DFT results

| crystal | space group | case | functional | remark | result |
|---|---|---|---|---|---|
| trigonal TaSiGe | No. 151 | under uniaxial strain of -2.4% in the [0001] direction, other dimensions fixed | HSE03 | - | density of states within about 0.2 eV of the Fermi level 0.287 states/eV per atom; energy relative to the unstrained cell 13.85 meV/atom; uniaxial stress, positive in tension -12.67 GPa |
| IrSi | P21/c | -2.4% biaxial strain in the (001) plane | DFT-r2SCAN | - | density of states within about 0.2 eV of the Fermi level 0.119 states/eV per atom; energy relative to the unstrained cell 20.47 meV/atom; mean in-plane stress, positive in tension -9.969 GPa |
| tetragonal BiCuSb | No. 107 | - | DFT (LDA) | doubtful | density of states within about 0.2 eV of the Fermi level 0.455 states/eV per atom; mean Fermi velocity 9.551 10⁵ m/s |
| hexagonal Al3Fe2RhTa3 | No. 189 | - | DFT-HSE06 | - | density of states within about 0.2 eV of the Fermi level 0.265 states/eV per atom |
| tetragonal AlCo3Ti2 | No. 123 | ε_biax = -2.25% in the (001) plane | DFT (LDA) | - | density of states within about 0.2 eV of the Fermi level 1.073 states/eV per atom; largest spin moment on one atom 0.000 μB |
| orthorhombic Al3Pd2RhY2La | No. 38 | - | DFT-r2SCAN | - | density of states within about 0.2 eV of the Fermi level 0.647 states/eV per atom |
| orthorhombic Al4CuRh3 | No. 47 | - | DFT-PBEsol | - | density of states within about 0.2 eV of the Fermi level 0.390 states/eV per atom |
| trigonal TaMoTiC3 | No. 156 | under 8 GPa pressure | MS2 | - | density of states within about 0.2 eV of the Fermi level 0.383 states/eV per atom |
| cubic Fe | No. 225 | [111] axis strained uniaxially by +1% | DFT-r2SCAN | - | density of states within about 0.2 eV of the Fermi level 0.811 states/eV per atom; mean Fermi velocity 4.453 10⁵ m/s; spin polarisation near the Fermi level -67.07 % |
| InGaAsSb | P4/mmm | at 1 GPa | BEEF-vdW | - | density of states within about 0.2 eV of the Fermi level 0.608 states/eV per atom; mean Fermi velocity 7.712 10⁵ m/s |
| Pt2RhCoAl4 | Cmmm | - | DFT-HSE06 | - | density of states within about 0.2 eV of the Fermi level 0.200 states/eV per atom |
| orthorhombic Ag3AuSr4 | No. 25 | at the lattice parameters of Sr4AuZn3 | DFT-r2SCAN | - | density of states within about 0.2 eV of the Fermi level 0.587 states/eV per atom; shear modulus (Hill average) 15.68 GPa; Young's modulus (Hill average) 40.90 GPa; Poisson's ratio (Hill average) 0.304; longitudinal speed of sound in a polycrystal 3.084 km/s; transverse speed of sound in a polycrystal 1.635 km/s |